Calculated properties

compound	space group	system	theory	²⁷Al nuclear quadrupole coupling constant (NQCC) [MHz]	∫(ρ↑ − ρ↓) dV over the atom's Voronoi cell [electrons]
wurtzite AlN	P63mc	Sc on Al's site next to a vacancy of Al, charge -2, spin 1/2, about C1 symmetry, nucleus: Al with 4 N at 1.88 to 1.90 Å, 4.6 Å from the atom with the most spin	DD-PBE0 on HSE06 geometries	2.16	0.004
alpha-Al2O3	R-3c	Pb on Al's site, charge 0, spin 1/2, about C3 symmetry, nucleus: Al with 6 O at 1.81 to 1.99 Å, 3.17 Å from the atom with the most spin, mean of 3 alike	DD-PBE0 on HSE06 geometries	-4.21	-0.001